ordered Ba0.5Sr0.5Ga0.5Al0.5 (space group #38) by r²SCAN -> avg. Bader charge (Ba) 1.09 e, avg. Bader charge (Sr) 1.28 e, avg. Bader charge (Ga) -1.82 e, avg. Bader charge (Al) -0.55 e
Sr-Pd-Tl compound SrPd3Tl2 (space group #191) by r²SCAN -> real permittivity ε′ at 633 nm -6.2, imaginary permittivity ε″ at 633 nm 15
copper manganese selenide (Cu3MnSe4) (space group #121) by HSE06 -> calculated bandgap energy 0.00 eV
Rh2BaGe4S6 (space group #61) by HSE06 -> calculated bandgap energy 2.06 eV
Sr4MnRuO8 (space group P4/mmm) by r²SCAN+U -> B_0 137 GPa
AgScZrSe4 (space group Imma) by r²SCAN+rVV10 -> hole eff. mass (a direction) 0.30 m_0, hole mass parallel to the c-axis 0.53 m_0, hole effective mass along b 0.96 m_0
bismuth gallium oxide (Bi5Ga2O12) (space group #12) by r²SCAN -> inverse volume compressibility 130 GPa
CsHSO4 (space group P21/c) by r²SCAN -> m_e* at 4° from c 0.47 m_0, m_e* along b 0.52 m_0, effective electron mass at 4° to the a* axis 0.53 m_0